Calculations on beta-Ta2H [C222] (axes a < b < c) with PBEsol + Boltzmann transport with electron-phonon scattering (remark: the same calculation in r2SCAN missed its lab check) yield a phonon-limited resistivity at 295 K (along a) of 9.67 μΩ cm, a phonon-limited resistivity at 295 K (along b) of 11.7 μΩ cm, a phonon-limited resistivity at 295 K (along c) of 11.6 μΩ cm, a phonon-limited resistivity at 295 K (from the conductivity's mean over directions) of 10.9 μΩ cm and an electron mean free path at 295 K, as ρλ over the phonon-limited resistivity of 7.90 nm.
With r2SCAN ΔSCF on HSE06 geometries, we obtain for an O atom (bonded to 3 Al at 1.77 to 2.04 Å and 1 Zr at 2.76 Å; 2.4 Å from the defect's centre; 1.6 Å into the amorphous Al2O3 from the interface) at an O vacancy (charge +2; 0.3 Å into the amorphous Al2O3 from the interface) in a stack of bilayer of a-ZrO2 on top of a-Al2O3 (remark: atoms' shifts narrowly missed their lab check; one small model of the interface; includes a wider rearrangement of the stack; atoms move off their sites; the defect has rebonded away from its first site; not converged with the cell's size) a core-level O 1s binding-energy shift (relative to the same atom without the defect) of 0.31 eV.
With TASK on r2SCAN geometries, we obtain for Te-doped Si3Ge (P-4m2, 1.5×10²¹ cm⁻³, 12.5% of Ge sites substituted) (ordered alloy, periodic array of neutral dopants, at the undoped r2SCAN lattice, no spin-orbit coupling) (remark: not checked against measurements; the Fermi level is uncertain; the sampled k-points may miss some valleys) a Fermi level above the conduction band edge of 1.003 eV.
Calculations on the gas-phase dissociative electron attachment e⁻ + AlBr3(SMe2) → AlBr2(SMe2) + Br⁻ with PBE0-D3(BJ)//ωB97X-D3(BJ) (remark: not checked against measurements) yield a thermochemical threshold energy at 0 K of 1.13 eV.
With RPBE-D3//r2SCAN+rVV10, we obtain for CO adsorbed on bare α-MoO3(010) (coverage 0.77 per nm², reacted: CO2 (with O from the surface, unbound)) (remark: other products may be lower) a reactive adsorption energy from the gas (negative if exothermic) of -0.12 eV.
With PBEsol, we obtain for Ti-doped orthorhombic Pbcn HfO2 with 12.5% of cation sites doped (stress-free, one quasi-random Hf28Ti4O64 cell) (remark: not checked against measurements) a shortest edge of the pseudocubic cell of 4.865 Å, a middle edge of the pseudocubic cell of 5.156 Å and a longest edge of the pseudocubic cell of 5.680 Å.
With CCSD(T)//ωB97X-D3(BJ), we obtain for ClCO → CCl + O (gas phase) (remark: not checked against measurements) a bond dissociation energy at 0 K of 7.14 eV.
Calculations on the etch step (*O)3SiF + HF(g) → (*O)2SiF2 + *OH (HF breaking the Si-O back bond, with a neighbouring group of the surface as the proton's relay) on a-SiO2 with a free-OH surface coverage of 1.4 groups/nm² (at the Si that starts bonded to F at 1.58, O at 1.63, O at 1.63 and O at 1.65 Å, whose 1.63 Å bond breaks, 1.45 nm² cell) with transition-state theory on HSE06-D3(BJ)//r2SCAN+rVV10 (remark: r2SCAN+rVV10 missed its lab check on barriers; one patch of a glass that a learned potential made; one site of one small amorphous model; other bonds change too; the surface is metastable, as it has a lower form) yield a log10 of the rate of crossing the barrier in s⁻¹ (from the gas at 1 Torr, per free site, 25 °C) of -17.0, a log10 of the rate of crossing the barrier in s⁻¹ (from the gas at 1 Torr, per free site, 250 °C) of -8.3, a log10 of the rate of crossing the barrier in s⁻¹ (from the gas at 1 Torr, per free site, 600 °C) of -3.7, a log10 of the rate constant of crossing the barrier in s⁻¹ (from the adsorbed state, 25 °C) of -13.9, a log10 of the rate constant of crossing the barrier in s⁻¹ (from the adsorbed state, 250 °C) of -2.6 and a log10 of the rate constant of crossing the barrier in s⁻¹ (from the adsorbed state, 600 °C) of 3.4.
Calculations on a C atom (in C4H10AlO; bonded to 3 H and C; one of 2 alike) of reacted AlMe2(OiPr) (split into C4H10AlO (on Ru) and CH3 (on Ru)) on adsorbate-free Ru (0001) facet (coverage 0.99 per nm²) with PBEsol ΔSCF on r2SCAN+rVV10 geometries (remark: not checked against measurements; other products may be lower; a charge-transfer final state, so the main line may lie higher) yield a core-level C 1s binding-energy shift (relative to C bonded to 3 H and C in gaseous AlMe2(OiPr), after adding the adsorbate-free surface's work function) of -0.30 eV.
With HSE06 (relaxed in HSE06), we obtain for amorphous indium gallium zinc oxide (In:Ga:Zn = 2:1:2 in atomic ratio) with interstitial fluorine (at a site where it rests at charge -1 as a fluoride ion, with F bonded to Zn at 2.03 Å, In at 2.26 Å, Zn at 2.48 Å, Fermi level at the conduction band minimum, against ½F2) (remark: a learned potential made the glass; not checked against measurements; one site in one model) a formation energy (charge -1) of -2.90 eV.
With one-shot HSE06 on r2SCAN+rVV10 orbitals and geometries, we obtain for an unsupported 8-cation-layer Hf0.5Zr0.5O2 (-101) slab cleaved from the monoclinic P21/c phase (Hf and Zr in alternate planes, with 1 × (O replaced by 2 F) on each face per 35 Å² cell) (remark: not checked against measurements; the k-mesh can miss a band edge) an electron affinity (from the bulk band edge, mean of both faces) of 3.95 eV.
Calculations on a lanthanum dopant on an yttrium site in yttrium aluminum garnet (Y3Al5O12) with HSE06 (remark: not converged with the cell's size; less sure for a partly filled d or f shell; a charge may not be stable; the carriers may be the host's own; the host's gap may be too narrow) yield a transition level above valence band (0/-1) of 6.21 eV and a transition level below conduction band (0/-1) of 0.09 eV.
With rev-vdW-DF2, we obtain for cyclo[CH(O)CHCHCHCHCH]* + * → cyclo[CCH(O)CHCHCHCH]* + H* over Mo(111) (remark: this method missed its lab check) an activation barrier from the adsorbed reactant of 0.69 eV.
Calculations on an In atom (neighbours O at 2.06, 2.07, 2.10 and 2.13 Å; nearest metal Ga at 3.27 Å; 4.16 Å from the defect) at an O vacancy (charge +1; the missing O was bonded to 1 In, 1 Ga and 1 Zn; nearest metals In at 2.0 Å, Ga at 2.1 Å, Zn at 2.2 Å, Ga at 3.3 Å and Ga at 3.7 Å) in amorphous In-Ga-Zn oxide (In:Ga:Zn = 1:4:1) with r2SCAN (remark: not checked against measurements; a learned potential made the glass; this method's Ga and In couplings were 30 to 70% too small in two measured radicals; the isotropic part lacks core polarization; this form is never the stable one in HSE06) yield an isotropic ¹¹⁵In hyperfine coupling of 37.3 MHz, a principal ¹¹⁵In hyperfine value (smallest in size) of 36.9 MHz, a principal ¹¹⁵In hyperfine value (middle in size) of 37.0 MHz and a principal ¹¹⁵In hyperfine value (largest in size) of 37.9 MHz.
Calculations on titanium at an interstitial site in corundum-type Ga2O3 with HSE06 (remark: a lower state may be missing; a further charge may be stable; this method missed its lab check) yield a lowest stable charge of 0.00 e.
With r2SCAN, we obtain for interstitial N in InGaZnO4 [P2/m] (Ga and Zn ordered in rows, charge +3, C1 symmetry, local vibrational mode: the 3rd highest of 3 found about its light atoms) (remark: further local modes may be missing) a share of the mode's kinetic energy (on an O 1.28 Å from the defect's N) of 0.46, a share of the mode's kinetic energy (on an O 1.25 Å from the defect's N) of 0.41 and a share of the mode's kinetic energy (on the defect's N) of 0.12.